{"compound": "germanium", "system": "interstitial hydrogen atom neighboring a substitutional tin atom, at the measured lattice, charge -1, atom: Ge with 1 H at 1.66 Å, 3 Ge at 2.43 Å and 1 Sn at 2.81 Å, 1.7 Å from the defect", "method": "HSE06 ΔSCF on r2SCAN geometries", "remark": "such values missed their lab check; one k-point can split like atoms by about 0.3 eV", "E_B(Ge 2p) − E_B(Ge 2p, perfect crystal) [eV]": -0.50}